{"formula": "Ag5IrCa6(100) surface", "sg": "No. 65", "case": "film thickness 7.6 Å", "xc": "r2SCAN meta-GGA", "surface energy [J/m²]": 0.67}
{"formula": "BiZr(101) surface", "sg": "No. 129", "case": "film thickness 13.4 Å", "xc": "LDA (VWN)", "remark": "doubtful: it includes the strain energy of another functional's geometry", "surface energy [J/m²]": 1.20}
{"formula": "GaIn3Te2Se2", "sg": "No. 6", "case": "neutral copper interstitial, 32-atom supercell", "xc": "r2SCAN+D3(BJ)", "largest shift of a host atom [Å]": 0.150}
{"formula": "NbVO4(010) surface", "sg": "No. 35", "case": "film thickness 10.0 Å", "xc": "optB88-vdW", "remark": "doubtful: it includes the strain energy of another functional's geometry", "surface energy [J/m²]": 0.82}
{"formula": "Ta3Si5C8", "sg": "No. 156", "xc": "HSEsol", "density of states within about 0.4 eV of the Fermi level [states/eV per atom]": 0.224}
{"formula": "Ga2Mo3VC2(11-20) surface", "sg": "No. 156", "case": "film thickness 4.5 Å", "xc": "HSE06 hybrid DFT", "work function [eV]": 4.02}
{"formula": "ZrMnPt2", "sg": "I-4m2", "xc": "PET-OMat-S (machine-learned potential)", "volume [Å³ per atom]": 16.4}
{"formula": "Ga9ZnMg2", "sg": "No. 123", "xc": "r2SCAN+D3(BJ)-ATM", "density of states within about 0.4 eV of the Fermi level [states/eV per atom]": 0.330}
{"formula": "Cr4Ta4Ti3Hf", "sg": "No. 10", "xc": "r2SCAN+rVV10", "density of states within about 0.4 eV of the Fermi level [states/eV per atom]": 0.936}
{"formula": "IrCuS2(010) surface", "sg": "No. 11", "case": "film thickness 12.5 Å", "xc": "DFT (PBEsol)", "surface energy [J/m²]": 1.06}
{"formula": "Ca4SrO5", "sg": "No. 12", "case": "sulfur dopant on an oxygen site (next to 4 Ca and 2 Sr), 1 in every 15 substituted", "xc": "SCAN+rVV10", "remark": "doubtful: it includes the strain energy of another functional's geometry", "substitution energy [eV]": 3.17}
{"formula": "CuNi6Al", "sg": "No. 123", "xc": "HISS", "theoretical band gap [eV]": 0.00}